DFT results

We ran DFT (PBEsol) on NiRh2 (I4/mmm) and found that its density of states within about 0.2 eV of the Fermi level is 1.727 states/eV per atom, its mean Fermi velocity is 3.388 10⁵ m/s, its shear modulus (Hill average) is 137.1 GPa, its Young's modulus (Hill average) is 352.0 GPa, its elastic constant C11 is 460.3 GPa and its elastic constant C12 is 155.1 GPa.